crystal; system; functional; remark; quadrupole coupling C_Q of ¹⁷O [MHz]
amorphous InGaZnO4 (a-InGaZnO4); "O atom (bonded to 3 In and 1 Ga; 3.19 Å from the defect) at interstitial H (charge +1; as a hydroxyl; nearest metals Zn at 2.3 Å, Zn at 2.3 Å, Zn at 2.5 Å, In at 2.6 Å and Ga at 2.9 Å)"; HSE06 on r2SCAN geometries; "such values missed their lab check; a learned potential made the glass"; 2.11